DFT results

CsZn2BO3Cl2 (R32) by evGW@r2SCAN => computed bandgap 7.5 eV